Computed values

AlNbO4 (F-43m) | LC-ωPBE | theoretical minimum direct energy gap 11.96 eV